compound & symmetry & system & observed & functional & remark & result \\
\hline
SrO2 & Immm & on the lattice of CaO2 & - & MACE-MPA-0 (machine-learned potential) & - & lowest zone-centre optic mode frequency (negative when imaginary) 258.5 cm⁻¹ \\
Cd$_4$HgTe$_5$ & R3m, No. 160 & - & - & PET-MAD-S 1.6+D3(BJ) (machine-learned potential) & - & lowest zone-centre optic mode frequency (negative when imaginary) 14.25 cm⁻¹; average κ$_L$ at 300 K 1.804 W m⁻¹ K⁻¹; lattice thermal conductivity perpendicular to the c axis at 300 K 1.917 W m⁻¹ K⁻¹; average κ$_L$ at 300 K (isotopically pure) 1.819 W m⁻¹ K⁻¹ \\
InGa2BSb4 & Pm & +2% biaxial strain in the (001) plane & - & r2SCAN & - & lowest zone-centre optic mode frequency (negative when imaginary) 39.56 cm⁻¹ \\
K$_2$H$_2$Te & C2/c, No. 15 & - & - & MACE-MPA-0 (machine-learned potential) & - & lowest zone-centre optic mode frequency (negative when imaginary) -211.5 cm⁻¹ \\
SiH$_3$I & Pmn2$_1$, No. 31 & under 4.5 GPa pressure & - & HSE06+D3 & - & lowest zone-centre optic mode frequency (negative when imaginary) 58.71 cm⁻¹ \\
CoNi3Cu2Sn2 & Fmmm & at 3 GPa & - & SevenNet-0 (machine-learned potential) & - & lowest zone-centre optic mode frequency (negative when imaginary) 43.19 cm⁻¹ \\
Zr$_3$NiCu$_2$Al$_3$ & P$\bar{6}$2m, No. 189 & - & - & MACE-MPA-0 (machine-learned potential) & - & lowest zone-centre optic mode frequency (negative when imaginary) 110.2 cm⁻¹ \\
Ag$_2$CaSnS$_4$ & I$\bar{4}$2m, No. 121 & - & - & SevenNet-0+D3(BJ) (machine-learned potential) & doubtful: it relaxed to a cell whose proportions differ from the given one's by over 8% & lowest zone-centre optic mode frequency (negative when imaginary) 31.67 cm⁻¹ \\
Fe2Mn2Al & R-3m & - & - & PET-OMat-S (machine-learned potential) & - & lowest zone-centre optic mode frequency (negative when imaginary) 208.4 cm⁻¹ \\
Sn3S2Se2Te2 & P3m1 & on the lattice of Pt3S2Se2Te2 & - & r²SCAN+D3(BJ) & - & lowest zone-centre optic mode frequency (negative when imaginary) 46.51 cm⁻¹ \\
Nb$_4$N$_5$ & I4/m, No. 87 & +1.5% [100] uniaxial strain, lateral dimensions fixed & - & r2SCAN & - & lowest zone-centre optic mode frequency (negative when imaginary) 113.8 cm⁻¹ \\
BaSrAg$_2$S$_2$Se & Cm, No. 8 & under 2 GPa pressure & - & PBEsol & - & lowest zone-centre optic mode frequency (negative when imaginary) 58.83 cm⁻¹ \\
SrInP & P3m1 & - & - & PBEsol & - & lowest zone-centre optic mode frequency (negative when imaginary) 106.4 cm⁻¹ \\
NbCoGa$_2$ & P4/mmm, No. 123 & -3% [100] uniaxial strain, lateral dimensions fixed & - & MACE-MPA-0 (machine-learned potential) & - & lowest zone-centre optic mode frequency (negative when imaginary) 130.6 cm⁻¹ \\
SiC & P-6m2 & +0.5% uniaxial strain along [11-20] & unstrained SiC (6H, P63mc): thermal conductivity 490 W/(m K) (single crystal, in the basal plane, 300 K, high purity), thermal conductivity 273 W/(m K) (single crystal, along c, 300 K, semi-insulating); unstrained SiC (phase not stated): thermal conductivity 500 W/(m K) (approximate) & rev-vdW-DF2 & - & lowest zone-centre optic mode frequency (negative when imaginary) 63.98 cm⁻¹; average κ$_L$ at 300 K 82.48 W m⁻¹ K⁻¹; lattice thermal conductivity perpendicular to the c axis at 300 K 121.4 W m⁻¹ K⁻¹; lattice thermal conductivity parallel to c (300 K) 4.623 W m⁻¹ K⁻¹; average κ$_L$ at 300 K (isotopically pure) 84.33 W m⁻¹ K⁻¹ \\
B$_2$BrI$_5$ & Pm, No. 6 & under 2 GPa pressure & - & HSE06+D3 & - & lowest zone-centre optic mode frequency (negative when imaginary) 33.44 cm⁻¹ \\
SnGe & P3m1, No. 156 & under 4.5 GPa pressure & - & PET-OMat-S (machine-learned potential) & - & lowest zone-centre optic mode frequency (negative when imaginary) 25.99 cm⁻¹ \\
TeO2 & C2 & - & - & PBEsol & - & lowest zone-centre optic mode frequency (negative when imaginary) 106.6 cm⁻¹ \\
V5Pd & Cmmm & - & - & HSE03 & - & lowest zone-centre optic mode frequency (negative when imaginary) 148.6 cm⁻¹ \\
Cs$_3$O$_4$F & I4/mmm, No. 139 & - & - & SevenNet-l3i5 (machine-learned potential) & - & lowest zone-centre optic mode frequency (negative when imaginary) 28.49 cm⁻¹ \\
BaCa$_3$Zn$_4$Ge$_4$ & C2/m, No. 12 & uniaxial strain ε = -1.6% along [001] & - & PET-OMAD-S (machine-learned potential) & - & lowest zone-centre optic mode frequency (negative when imaginary) 53.67 cm⁻¹ \\
Ba$_2$CuSi & R3m, No. 160 & - & - & PBEsol & - & lowest zone-centre optic mode frequency (negative when imaginary) 55.37 cm⁻¹; phonon contribution to the basal-plane electrical resistivity at 300 K 69.65 micro-ohm cm; c-axis resistivity due to electron-phonon scattering at 300 K 85.86 micro-ohm cm; EPC constant λ 0.581; mean free path of electrons at 300 K 4.127 nm \\
Pb2CGe & P63mc & - & - & PBEsol & - & lowest zone-centre optic mode frequency (negative when imaginary) 20.90 cm⁻¹ \\
K$_2$SCl$_4$ & I4/mmm, No. 139 & - & - & vdW-DF2 & - & lowest zone-centre optic mode frequency (negative when imaginary) 50.23 cm⁻¹ \\